Task: estimate the HSE06 on r²SCAN geometries result for AlAs (F-43m) with 6.25% of the Al atoms replaced by Zn (1.4×10²¹ cm⁻³) (periodic charge-neutral doping, pristine r2SCAN lattice constants, SOC not included) (remark: not checked against measurements).
Answer: free-hole density normalized to the dopant density (p/N_dop) 1 and computed undoped band-gap energy E_g0 2.085 eV

Task: estimate the DFT (r2SCAN) result for mercury-doped GaAs (F-43m) with a dopant concentration of 6.9×10²⁰ atoms/cm³ (3.12% of the gallium replaced) (periodic charge-neutral doping, pristine r2SCAN lattice constants, SOC not included) (remark: not checked against measurements).
Answer: free-hole density normalized to the dopant density (p/N_dop) 1

Q: What does DFT (r2SCAN) give for GaAlAs2 (P-4m2) with Zn on 6.25% of the Ga sites (6.8×10²⁰ cm⁻³) (ordered alloy, periodic array of neutral dopants, at the undoped r2SCAN lattice, no spin-orbit coupling) (remark: not checked against measurements)?
A: The free-hole density normalized to the dopant density (p/N_dop) is 1.

Q: What does TASK on r²SCAN geometries give for cadmium-doped AlAs (F-43m) with a dopant concentration of 6.8×10²⁰ atoms/cm³ (3.12% of the aluminum replaced) (periodic charge-neutral doping, pristine r2SCAN lattice constants, SOC not included) (remark: not checked against measurements)?
A: The free-hole density normalized to the dopant density (p/N_dop) is 1.

Task: estimate the LAK on r²SCAN geometries result for Si (Fd-3m) with Be on 0.781% of the Si sites (3.9×10²⁰ cm⁻³) (periodic array of neutral dopants, at the undoped r2SCAN lattice, no spin-orbit coupling) (remark: not checked against measurements).
Answer: free-hole density normalized to the dopant density (p/N_dop) 2

Q: What does DFT (r2SCAN) give for beryllium-doped GaP (F-43m) with a dopant concentration of 3.9×10²⁰ atoms/cm³ (1.56% of the gallium replaced) (periodic charge-neutral doping, pristine r2SCAN lattice constants, SOC not included) (remark: not checked against measurements)?
A: The free-hole density normalized to the dopant density (p/N_dop) is 1.

Q: What does LAK on r²SCAN geometries give for beryllium-doped cubic BN (space group F-43m), 1.56% B-site substitution, 1.3×10²¹ cm⁻³ (periodic charge-neutral doping, pristine r2SCAN lattice constants, SOC not included) (remark: not checked against measurements)?
A: The free-hole density normalized to the dopant density (p/N_dop) is 1.

Task: estimate the LAK on r²SCAN geometries result for arsenic-doped CdTe (F-43m) with a dopant concentration of 2.3×10²⁰ atoms/cm³ (1.56% of the tellurium replaced) (ordered doping with neutral centers, lattice parameters constrained to undoped r2SCAN+rVV10 values, excluding spin-orbit coupling) (remark: not checked against measurements).
Answer: free-hole density normalized to the dopant density (p/N_dop) 1